First-principles data

1. Ti5Si3 (P63/mcm), H migration by the interstitial mechanism, no tunneling, in the fastest direction, along [001], under 1 bar of H2, as if the solution stayed dilute and no compound formed: r²SCAN+rVV10 + harmonic transition-state theory on rescaled r²SCAN geometries and vibrations (remark: not checked against measurements; beyond the dilute limit, so only a formal value) log10 of the permeability in atoms/(m s) (100 °C) 21.7, log10 of the permeability in atoms/(m s) (400 °C) 20.2, log10 of the permeability in atoms/(m s) (800 °C) 19.6
2. elemental silver (Ag) (Fm3̄m), Cᵢ diffusion, exposed to CH₄ and H₂ at 1 bar each, extrapolated from infinite dilution, ignoring compound formation: r²SCAN + harmonic transition-state theory (remark: this method missed its lab check on diffusivities) log10 of the permeability in atoms/(m s) (100 °C) -51.0, log10 of the permeability in atoms/(m s) (400 °C) -15.3, log10 of the permeability in atoms/(m s) (800 °C) 1.5
3. palladium silicide (Pd₂Si) (P6̄2m), Heᵢ diffusion, fastest in-plane direction within (001), 1 bar He, dilute limit, no compound formation: RPBE + harmonic transition-state theory on rescaled r²SCAN geometries and vibrations (remark: not checked against measurements) log10 of the permeability in atoms/(m s) (100 °C) -38.5, log10 of the permeability in atoms/(m s) (400 °C) -14.2, log10 of the permeability in atoms/(m s) (800 °C) -3.0
4. vanadium disilicide (VSi₂) (P6₂22), Sᵢ diffusion, mechanism: S kicks out Si en route, direction: fastest within (001), gas: 1 bar S₂, dilute limit, no compound formed: r²SCAN + harmonic transition-state theory (remark: not checked against measurements; an unconverged hop may be higher; reaching this path from the most stable site may cost more) log10 of the permeability in atoms/(m s) (100 °C) -56.7, log10 of the permeability in atoms/(m s) (400 °C) -24.0, log10 of the permeability in atoms/(m s) (800 °C) -8.8
5. nickel monoaluminide (NiAl) (Pm3̄m), Iᵢ diffusion, I on the Al sublattice in equilibrium, displaced Al ejected, ambient 1 bar HI plus 1 bar H₂, dilute-limit, compound formation neglected: RPBE + harmonic transition-state theory on rescaled r²SCAN geometries and vibrations (remark: not checked against measurements; the lowest interstitial has a host atom off its site, which may take a high barrier to reach; the small cell strains the interstitial, raising its energy; the small cell strains the saddle, raising its energy; one saddle of the network is mostly a move of host atoms, with an assumed prefactor; reaching this path from the most stable site may cost more) log10 of the permeability in atoms/(m s) (100 °C) -114.6, log10 of the permeability in atoms/(m s) (400 °C) -55.8, log10 of the permeability in atoms/(m s) (800 °C) -28.6
6. TaB2 (P6/mmm), Cl migration by the interstitial mechanism, in the fastest direction, nearly isotropic, under 1 bar of Cl2, as if the solution stayed dilute and no compound formed: r²SCAN+rVV10 + harmonic transition-state theory on rescaled r²SCAN geometries and vibrations (remark: not checked against measurements; the real crystal is probably full of vacancies, unlike this ideal one; the small cell strains the interstitial, raising its energy; the small cell strains the saddle, raising its energy) log10 of the permeability in atoms/(m s) (100 °C) -145.0, log10 of the permeability in atoms/(m s) (400 °C) -72.8, log10 of the permeability in atoms/(m s) (800 °C) -39.3
7. ZrSi2 (Cmcm), F migration by the interstitial mechanism, in the fastest direction, along [100], under 1 bar of F2, as if the solution stayed dilute and no compound formed: PBEsol + harmonic transition-state theory on rescaled r²SCAN geometries and vibrations (remark: not checked against measurements) log10 of the permeability in atoms/(m s) (800 °C) 18.4
8. Ti2N (P42/mnm), I migration by the interstitial mechanism, in the fastest direction, along [001], under 1 bar of I2, as if the solution stayed dilute and no compound formed: r²SCAN + harmonic transition-state theory (remark: not checked against measurements; the lowest interstitial has a host atom off its site, which may take a high barrier to reach; in the undisturbed crystal it would dissolve less, bind to vacancies more strongly and perhaps move faster; the small cell strains the interstitial, raising its energy; the small cell strains the saddle, raising its energy; one saddle of the network is mostly a move of host atoms, with an assumed prefactor; reaching this path from the most stable site may cost more) log10 of the permeability in atoms/(m s) (100 °C) -83.6, log10 of the permeability in atoms/(m s) (400 °C) -39.0, log10 of the permeability in atoms/(m s) (800 °C) -18.3
9. tantalum disilicide (TaSi₂) (P6₂22), Oᵢ diffusion, along the fastest axis, parallel to the (001) plane, H₂O and H₂ partial pressures of 1 bar each, dilute-solution approximation, compound formation neglected: r²SCAN + harmonic transition-state theory (remark: not checked against measurements; reaching this path from the most stable site may cost more) log10 of the permeability in atoms/(m s) (100 °C) -16.5, log10 of the permeability in atoms/(m s) (400 °C) -0.2, log10 of the permeability in atoms/(m s) (800 °C) 7.4
10. osmium (Os) (P6₃/mmc), Fᵢ diffusion, along [001], the fastest diffusion direction, p(HF) = p(H₂) = 1 bar, assuming a dilute solution and no compound formation: RPBE + harmonic transition-state theory on rescaled r²SCAN geometries and vibrations (remark: not checked against measurements; reaching this path from the most stable site may cost more) log10 of the permeability in atoms/(m s) (100 °C) -103.9, log10 of the permeability in atoms/(m s) (400 °C) -49.7, log10 of the permeability in atoms/(m s) (800 °C) -24.4
11. platinum dialuminide (PtAl₂) (Fm3̄m), Cᵢ diffusion, C on the Pt sublattice in equilibrium, displaced Pt ejected, ambient 1 bar CH₄ plus 1 bar H₂, dilute-limit, compound formation neglected: r²SCAN+rVV10 + harmonic transition-state theory on rescaled r²SCAN geometries and vibrations (remark: not checked against measurements; the lowest interstitial has a host atom off its site, which may take a high barrier to reach; in the undisturbed crystal it would dissolve less, bind to vacancies more strongly and perhaps move faster) log10 of the permeability in atoms/(m s) (100 °C) -34.1, log10 of the permeability in atoms/(m s) (400 °C) -6.3, log10 of the permeability in atoms/(m s) (800 °C) 6.9
12. tantalum metal (Ta) (Im3̄m), Bᵢ diffusion, exposed to B₂H₆ and H₂ at 1 bar each, extrapolated from infinite dilution, ignoring compound formation: r²SCAN + harmonic transition-state theory (remark: this method missed its lab check on diffusivities; beyond the dilute limit, so only a formal value) log10 of the permeability in atoms/(m s) (100 °C) 15.9, log10 of the permeability in atoms/(m s) (400 °C) 21.2, log10 of the permeability in atoms/(m s) (800 °C) 23.7
13. Ta₄N₅ (I4/m), Hᵢ diffusion, over-barrier hopping only, fastest axis, only slightly anisotropic, in H₂ at 1 bar, treated as a dilute solid solution with no compound precipitating: PBEsol + harmonic transition-state theory on rescaled r²SCAN geometries and vibrations (remark: not checked against measurements) log10 of the permeability in atoms/(m s) (100 °C) -22.7, log10 of the permeability in atoms/(m s) (400 °C) -3.8, log10 of the permeability in atoms/(m s) (800 °C) 4.9
14. divanadium nitride (V₂N) (P3̄1m), Bᵢ diffusion, along the fastest axis, parallel to the (001) plane, B₂H₆ and H₂ partial pressures of 1 bar each, dilute-solution approximation, compound formation neglected: RPBE + harmonic transition-state theory on rescaled r²SCAN geometries and vibrations (remark: not checked against measurements; the lowest interstitial has a host atom off its site, which may take a high barrier to reach; in the undisturbed crystal it would dissolve less, bind to vacancies more strongly and perhaps move faster; one saddle of the network is mostly a move of host atoms, with an assumed prefactor) log10 of the permeability in atoms/(m s) (100 °C) -11.8
15. cobalt (Co) (Fm3̄m), Arᵢ diffusion, ferromagnetic, P(Ar) = 1 bar, hypothetical dilute solution without compound precipitation: r²SCAN + harmonic transition-state theory on rescaled RPBE geometries and vibrations (remark: not checked against measurements; the small cell strains the interstitial, raising its energy; the small cell strains the saddle, raising its energy; this functional tends to overestimate metals' moments) log10 of the permeability in atoms/(m s) (100 °C) -147.9, log10 of the permeability in atoms/(m s) (400 °C) -74.9, log10 of the permeability in atoms/(m s) (800 °C) -41.0
16. Ti₂CN (I4₁/amd), Oᵢ diffusion, O on the N site with that atom kicked out in the ground state, along the fastest diffusion direction, [001], at 1 bar O₂, assuming a dilute solution and no compound formation: RPBE + harmonic transition-state theory on rescaled r²SCAN geometries and vibrations (remark: not checked against measurements; the lowest interstitial has a host atom off its site, which may take a high barrier to reach; in the undisturbed crystal it would dissolve less, bind to vacancies much more strongly and perhaps move faster; reaching this path from the most stable site may cost more) log10 of the permeability in atoms/(m s) (100 °C) -20.9, log10 of the permeability in atoms/(m s) (400 °C) -3.8, log10 of the permeability in atoms/(m s) (800 °C) 4.1